Simulation summary

When S substituting for Sc at the coincidence interface of Al3Sc(111) with two sheets of graphene (substituting on the most open Sc site, one solute atom per 0.87 nm², matched at 3:16 surface cells, rotated by 30°, graphene strained by 1.8% and 1.8%) is calculated with r²SCAN+rVV10 (remark: not checked against measurements; an idealized interface, with no sites tried inside the graphene; the solute relaxes over 1 Å off that site), the segregation energy from a substitutional site in bulk Al3Sc (negative if bound) is -2.08 eV.
When the 30° Shockley partial on (0001) in AlN [P63mc, no. 186] (Burgers vector 1/3⟨1-100⟩, line along ⟨11-20⟩, glide plane (0001), core structure: shuffle set, without the glide set's core column, dipole array with cores 14 Å apart) is calculated with r2SCAN meta-GGA (remark: not checked against measurements), the core energy (core radius b, mean of the Al and N cores) is 1.257 eV/Å, the line energy (core, elastic and stacking fault parts, mean of the Al and N cores) is 1.738 eV/Å, the prelogarithmic elastic factor is 0.226 eV/Å and the excess volume per unit length (mean of the Al and N cores) is 3.6 Å³/Å.